amorphous InGaZnO$_4$ quenched at 3 K/ps, Zn atom (bonded to 4 O; 3.35 Å from the defect) at an O vacancy holding one H (charge -1; as H on metal; the missing O was bonded to 1 In, 1 Ga and 2 Zn; nearest metals Zn at 1.3 Å, Ga at 1.9 Å, Zn at 1.9 Å, In at 2.6 Å and Ga at 3.2 Å) | r2SCAN (remark: such values missed their lab check; a learned potential made the glass; it may ionize in a larger cell; metals trap two of the electrons, and in HSE06 such forms are almost never as stable as charge +1) | ⁶⁷Zn NQCC (C_Q) 25.2 MHz | asymmetry parameter η of the electric field gradient tensor 0.44
($\bar{1}$11) face of monoclinic-phase HfO$_2$ hydroxylated to 2.3 terminal and 2.3 bridging OH nm⁻² with 2.3 coadsorbed H$_2$O nm⁻², C atom (bonded to O and Mo; one of 6 alike) of intact adsorbed Mo(CO)6, coverage = 0.76/nm2 | r2SCAN ΔSCF on r2SCAN+rVV10 geometries (remark: its lab check passed, but had no case like this; less sure, as electrons probably drifted into a level that the hole pulls down) | C 1s core-level binding energy (CLBE, from the surface's pre-adsorption vacuum level, aligned to one measured peak) 292.94 eV
amorphous In-Ga-Zn oxide (In:Ga:Zn = 1:3:2), O atom (bonded to 1 Ga and 2 Zn; 3.90 Å from the defect) at an O vacancy (charge +2; the missing O was bonded to 2 Ga and 1 Zn; nearest metals Ga at 1.9 Å, Zn at 2.6 Å, Ga at 2.6 Å, Ga at 3.3 Å and Zn at 3.4 Å) | HSE06 on r2SCAN geometries (remark: such values missed their lab check; a learned potential made the glass) | NQCC C_Q for ¹⁷O -3.02 MHz
a-InGaZnO (In:Ga:Zn = 5:1:3), Zn atom (bonded to 4 O at 1.90 to 2.00 Å), defect-free, melt-quenched sample 6 | r2SCAN (remark: such values missed their lab check; a learned potential made the glass) | ⁶⁷Zn NQCC (C_Q) -19.1 MHz | asymmetry parameter η of the electric field gradient tensor 0.83